VTiO3 (R32, No. 155); MS0 (remark: not the ground state); density of states within about 0.4 eV of the Fermi level 0.154 states/eV per atom; spin polarisation near the Fermi level -56.98 %; largest spin moment on one atom 2.110 μB
SrMg2Y (P4/mmm); DFT (PBEsol); lowest optical phonon at the zone centre (negative if imaginary) 89.24 cm⁻¹
PdPt2Y (P4/mmm, No. 123); DFT (r2SCAN); lattice constant a 4.064 Å; lattice constant c 4.163 Å
PtSnGe (F-43m, No. 216); r²SCAN+SOC; density of states within about 0.2 eV of the Fermi level 0.337 states/eV per atom; mean Fermi velocity 7.827 10⁵ m/s